Calculated properties

one F atom replacing one O atom in a-InGaZnO4, at an O site originally bonded to Ga at 1.82 Å, In at 2.10 Å, In at 2.11 Å, Fermi level at the conduction band minimum, against ½F2 and ½O2 by hybrid DFT (HSE06) (remark: a learned potential made the glass; not checked against measurements; one site in one model) → defect formation energy, q = +1 -1.17 eV